Simulation summary

binary-encounter-Bethe (BEB) theory on G0W0 levels//ωB97X-D3(BJ) gives gaseous Hf(NEtMe)2 (name: bis(ethylmethylamido)hafnium) (remark: not checked against measurements) a total electron-impact ionization cross section at the peak of 29.8 Å² and an electron energy at the ionization cross section maximum of 68 eV. RPBE-D3(0) on r2SCAN+rVV10 geometries gives B/1H-WSe₂ (one B atom, pristine free-standing monolayer) (where the atom lands) (remark: bonds of the sheet break open) a total spin magnetic moment of 1 μ_B. RPBE on rescaled r2SCAN geometries predicts that a free-standing 1.1 nm thick (100) film of CoSi [P2₁3] (ordered adsorption of 5.2 Cl atoms per nm² on the upper surface of a film 20 atomic layers thick, both surfaces ending in Co/Si and cut 0.87 Å above the next Co/Si layer, current flow at 300 K along the in-plane <100> direction that conducts better) (remark: not checked against measurements; functionals differ widely on its moments) has a ballistic conductance per unit width at E − E_F = -0.2 eV of 4.78 G₀/nm, a ballistic conductance per unit width at E − E_F = -0.1 eV of 3.94 G₀/nm, a ballistic conductance per unit width at E − E_F = +0.1 eV of 3.98 G₀/nm and a ballistic conductance per unit width at E − E_F = +0.2 eV of 3.24 G₀/nm. HSE06 hybrid DFT predicts that the (Hf_Al–Hᵢ) defect complex in wurtzite AlN (charge +1, spin 1/2, about Cs symmetry, nucleus: N with 4 Al at 1.90 to 1.92 Å and 1 H at 2.05 Å, 2.05 Å from the atom with the most spin, mean of 2 alike) (remark: this charge is never the stable one) has a ¹⁴N Fermi contact hyperfine constant of 13.3 MHz, a dipolar hyperfine coupling T of ¹⁴N (A∥ = A_iso + 2T) of 4.52 MHz, a ¹⁴N nuclear quadrupole coupling constant of 0.39 MHz, a η of 0.31, a Voronoi spin population of the atom of 0.082 electrons and a s contribution to the site's PAW-sphere spin magnetisation of 0.006 electrons. harmonic transition-state theory on optB88-vdW//rev-vdW-DF2 predicts that the reaction Ru(dmpd)2* → Ru(dmpd)* + dmpd* on Ru(0001) precovered with 0.6 dmpd per nm² (1.59 nm² cell, dmpd: 2,4-dimethylpentadienyl) (remark: the same calculation in rev-vdW-DF2 missed its lab check on clean surfaces' barriers; the path may rise further; any barrier to entering the layer is left out; only an estimate, as no saddle converged; may be too fast, as any rise to the separated fragments isn't counted) has a log10(s_r) at 300 °C, with s_r the reactive sticking coefficient without blocking by the layer of -1.5. optB86b-vdW on r2SCAN geometries predicts that V migration by the vacancy mechanism in Nb4N3 [I4/mmm] (on Nb's site, paired with a vacancy of Nb) (remark: not checked against measurements; activation energies built on it missed their lab check) has a migration barrier within the (001) plane of 3.10 eV, an E_m (3D), upper bound of 4.04 eV and a highest saddle-point energy for solute jumps, relative to the most stable solute–vacancy pair of 3.01 eV. transition-state theory on r2SCAN+rVV10 with PBEsol's prefactor predicts that a single Bi adatom at a B step (with a triangular microfacet) of Ti(0001) (remark: this method missed its lab check on barriers; only a scale, as the barrier is under 3 kT) has an edge-diffusion jump rate per path along the base of the step at 25 °C of 1.1e+11 s⁻¹, an edge-diffusion jump rate per path along the base of the step at 100 °C of 1.8e+11 s⁻¹, an edge-diffusion jump rate per path along the base of the step at 250 °C of 3.3e+11 s⁻¹ and an edge-diffusion jump rate per path along the base of the step at 400 °C of 4.5e+11 s⁻¹. rev-vdW-DF2 gives an ordered monolayer of the thiol C10H5F17S (R-SH → RS* + ½ H2, R = 1H,1H,2H,2H-perfluorodecyl) on pristine (110) face of NiAl (packing density 3.46 molecules/nm², 2 per supercell) a number of gauche dihedrals in the tail chains of 0 per cell, an avg. no. of bonds to substrate of 3 per molecule, an avg. bond length, adsorbate S to substrate Ni of 2.25 Å and an avg. bond length, adsorbate S to substrate Al of 2.46 Å.